Simulation summary

InScN2 in P3m1 by r²SCAN → mean atomic volume 14 A^3/atom